DFT results

compound  case  method  remark  isotropic part of the ¹⁷O hyperfine tensor [MHz]  A_dip(¹⁷O) (A∥ = A_iso + 2A_dip) [MHz]  Voronoi spin population of the atom [electrons]
monoclinic HfO₂  Ca_Hf-S_O associate, charge -1, spin 1/2, on the O site with 3 Hf at a mean 2.08 Å, about C1 symmetry, nucleus: O with 3 Hf at 2.08 to 2.15 Å, 2.57 Å from the atom with the most spin  PBEsol on HSE06 geometries  this charge is never the stable one  -5.79  -5.93  0.038